DFT results

formula; space group; case; theory; remark; electron affinity χ [eV]
(010)-oriented MgCd3S3Se surface; Cm, no. 8; slab thickness = 4.1 Å; r²SCAN; -; 3.57
Bi2Te2Se; P21/m; (010) surface, 4.3 Å film; LDA; -; 4.83
ScTeI; Pmmn, no. 59; sheet, 3 layers thick; mTASK; -; 3.75
(010)-oriented Cs2Li3At5 surface; C2/m, no. 12; slab thickness = 4.8 Å; TASK; -; 0.32
Cu2TiTe3; P21/m, no. 11; sheet, 2 layers thick; HSE06+D3(BJ); doubtful; 4.28
(100)-oriented Ca2ZrO4 surface; Pbam, no. 55; slab thickness = 8.5 Å; r2SCAN+D3(BJ)-ATM; -; 3.01
(001)-oriented GdNbO4 surface; I41/a, no. 88; slab thickness = 11.0 Å; HSEsol; -; 3.03
(001)-oriented orthorhombic perovskite ZnGeO3 surface; -; slab thickness = 5.0 Å; LDA; -; 5.04
Cd2ZnS2Te; P3m1; (11-20) surface, 8.3 Å film; HSE06; -; 3.73
(100)-oriented InAl4P5 surface; I-4, no. 82; slab thickness = 8.8 Å; HSE06; -; 4.95
(100)-oriented Cs2MgBr4 surface; I4/mmm, no. 139; slab thickness = 8.0 Å; HSE06; -; 1.77
Rb2CdF4; I4/mmm; (001) surface, 6.9 Å film; sX-LDA; -; 1.59
Bi2In2Sb2Te9; C2/m, no. 12; sheet, 2 layers thick; r2SCAN+D3(BJ); -; 4.81
(11-20)-oriented Hg3ZnSe2Te2 surface; R3m, no. 160; slab thickness = 11.0 Å; PBEsol; -; 4.53
MnS6F2; C2/m, no. 12; sheet, 1 layer thick; HSE06+D3; not the ground state; 3.54
(100)-oriented Ba2HfS2Se2 surface; I4/mmm, no. 139; slab thickness = 12.3 Å; PBEsol; -; 3.73